crystal  space group  case  functional  remark  isotropic ²⁷Al hyperfine coupling a [MHz]  axial ²⁷Al hyperfine coupling b (A∥ = a + 2b) [MHz]
wurtzite AlN  P63mc  Be on Al's site next to Mg on Al's site, charge -1, spin 1/2, about Cs symmetry, nucleus: Al with 4 N at 1.87 to 1.90 Å, 1.9 Å from the atom with the most spin, mean of 2 alike  HSE06 hybrid DFT  the isotropic part lacks core polarization  -25.8  0.80
corundum (aluminium oxide)  -  Na replacing Al, charge 0, spin 1, about C1 symmetry, nucleus: Al with 6 O at 1.81 to 2.02 Å, 1.88 Å from the atom with the most spin, mean of 2 alike  DD-PBE0 on HSE06 geometries  the isotropic part lacks core polarization  -14.4  0.55